formula  system  functional  remark  ΔE$_{overall}$ per atom removed [eV]
amorphous-state ZrF$_{4}$  reaction Zr* + 4 F* + pyridine(g) → Zr vacancy + ZrF4(py)(g) (py = pyridine) at a top Zr atom (originally bonded to 6 F), 1.39 nm² surface cell  rev-vdW-DF2//r²SCAN+rVV10  not checked against measurements; one site of one small amorphous model  1.39